Calculated properties

O6 Sb1 Te1 Tl1 (space group P312, #149) by GGA-PBEsol -> directional harmonic mean hole mass ⟨1/mh*⟩⁻¹ 0.775 m0, shear modulus (VRH average) 25.11 GPa, polycrystalline Young's modulus (Hill) 65.76 GPa, single-crystal elastic constant C11 167.7 GPa, single-crystal elastic constant C12 85.36 GPa